Simulation summary

HfZrTiNi3PdAs4 (space group Pm) by r2SCAN -> quadrupole coupling size (Zr) 14.3 MHz, highest NQR line (Zr) 4.26 MHz, field gradient Vzz (Ti) -0.99 ×10²¹ V/m², field gradient's asymmetry (Ti) 0.94, quadrupole coupling size (Ti) 5.91 MHz, highest NQR line (Ti) 1.15 MHz
CuMnRbS₃ (space group P2₁/m) by r2SCAN -> mean Bader basin volume (Rb) 26.9 Å³, mean Bader basin volume (Cu) 12.0 Å³, mean Bader basin volume (Mn) 9.6 Å³, mean Bader basin volume (S) 26.3 Å³
BaGe (space group I41/amd) by r2SCAN -> field gradient Vzz (Ba) -3.94 ×10²¹ V/m², field gradient's asymmetry (Ba) 0.50, quadrupole coupling size (Ba) 22.5 MHz, highest NQR line (Ba) 11.7 MHz, field gradient Vzz (Ge) -14.0 ×10²¹ V/m², field gradient's asymmetry (Ge) 0.93
NbV4In (space group F-43m) by r2SCAN -> reflectance (450 nm) 55 %, reflectance (550 nm) 59 %, reflectance (633 nm) 59 %, reflectance (650 nm) 59 %
As₂Pb₂S₆Sn (space group P3̄) by r2SCAN+rVV10 -> computed least direct gap with spin-orbit coupling 1.13 eV
CCo₆Mg₂ (space group Fm3̄m) by r2SCAN -> net magnetic moment 0.79 μB per atom
Cl₇Pu₃Te (space group P3m1) by r2SCAN+rVV10 -> volume 34.5 Å³ per atom
ILaP (space group C2/m) by HSE06 -> computed band gap 1.60 eV
Y6IrSi2 (space group P-62m) by r2SCAN -> reflectance (450 nm) 42 %, reflectance (550 nm) 39 %, reflectance (633 nm) 40 %, reflectance (650 nm) 41 %
Ir3ZnIn2 (space group P4/mmm) by r2SCAN -> mean Bader basin volume (Ir) 19.1 Å³, mean Bader basin volume (Zn) 10.0 Å³, mean Bader basin volume (In) 13.3 Å³
Cu₃RuZr₄ (space group P4/mmm) by r2SCAN -> computed band gap 0.00 eV
Ti4CoPd (space group P4/mmm) by r2SCAN -> net magnetic moment 0.09 μB per atom
AlGe₂In₃La₃ (space group P6̄2m) by r2SCAN -> states at the Fermi level per eV per atom of its element (La 5d) 0.58, states at the Fermi level per eV per atom of its element (La 4f) 0.075, states at the Fermi level per eV per atom of its element (In 5s) 0.062, states at the Fermi level per eV per atom of its element (In 5p) 0.15, states at the Fermi level per eV per atom of its element (Al 3p) 0.13, states at the Fermi level per eV per atom of its element (Ge 4s) 0.031
STi₂Zr (space group Pnma) by r2SCAN -> colour CIELAB (L*) 79, colour CIELAB (a*) 1, colour CIELAB (b*) 0.00, colour CIELAB (C*) 1
BHfRhRu₂ (space group P4/mmm) by r2SCAN -> interband ε2 (3 eV) 28, interband ε2 (5 eV) 12
F₂Mn₃O₄ (space group P1̄) by r2SCAN+U shifted to the HSE06 gap -> refractive index at 589 nm (at 43° from a) 2.49, refractive index at 589 nm (at 56° from b) 2.56, refractive index at 589 nm (at 30° from c) 2.62